Calculated properties

GGA-PBEsol gives ZnSc$_{2}$O (space group R3m, rhombohedral) a N(E) within ~0.2 eV of E$_{F}$ of 0.760 states/eV per atom, a Fermi-surface average of v$_{F}$ of 2.339 10⁵ m/s, a Voigt–Reuss–Hill shear modulus of 27.00 GPa, a VRH-averaged elastic modulus E of 74.49 GPa, a stiffness matrix element C11 of 161.9 GPa and a stiffness matrix element C12 of 89.34 GPa. HSE gives LaPbSbO$_{6}$ (space group P312, trigonal) (+1% biaxial strain in the (11-20) plane) a computed bandgap energy of 3.68 eV. MACE-MPA-0 (machine-learned potential) predicts that BaCa$_{3}$Ir$_{2}$Ag$_{2}$N$_{2}$ (space group Fmmm, orthorhombic) has a Voigt–Reuss–Hill shear modulus of 28.40 GPa, a VRH-averaged elastic modulus E of 73.12 GPa, a highest phonon frequency at q = 0 for the cell used in the calculation of 634.5 cm⁻¹, a mixing energy relative to Ba$_{2}$IrAgN and Ca$_{2}$IrAgN in the P4/mmm structure of 45.71 meV/atom, a ν (Hill average) of 0.287 and a polycrystalline longitudinal sound velocity of 3.733 km/s. GGA-PBEsol predicts that In$_{2}$Ga$_{3}$As$_{2}$Sb$_{3}$ (space group R3m, rhombohedral) has a heat of formation of -0.12 eV per atom.